First-principles data

I/Al₃Ti(110) (adatom, Al-terminated surface, preadsorbed Al(CH₃) at 5.7 nm⁻²) (1.4 nm² cell) was studied in rev-vdW-DF2 (remark: the layer has a lower arrangement that the search missed; the search may have missed a lower arrangement of the layer), where its shortest I–Al bond length between adsorbate and surface equals 2.75 Å.